Computed values

According to transition-state theory on r2SCAN+rVV10 (no better than guessing on published processes), the initial uptake of bis(ethylcyclopentadienyl)ruthenium after the inhibitor 3-hexyne (100 Pa; a layer with a one-molecule gap in each cell wherever it stays) on bare Ru(0001) surface relative to amorphous Al$_2$O$_3$ with 7.2 OH nm⁻² (under 10 Pa of precursor) (remark: this method missed its lab check on sticking probabilities; first steps on ideal surfaces, not a film's selectivity; one patch of a glass that a learned potential made; the slab has a lower form; this approach missed its lab check on selectivity; uptake on Ru(0001) is rough) has a log10 of the Ru(0001)/Al$_2$O$_3$ uptake rate ratio at 150 °C of 13.3, a log10 of the Ru(0001)/Al$_2$O$_3$ uptake rate ratio at 250 °C of 10.8 and a log10 of the Ru(0001)/Al$_2$O$_3$ uptake rate ratio at 350 °C of 9.3.